Simulation summary

1. m-HfO2, S-W pair (SO–WHf): HSE (remark: a level of S_O–W_Hf may be missing) metastable transition level above valence band (-1/-2) 5.42 eV, metastable transition level below conduction band (-1/-2) 0.27 eV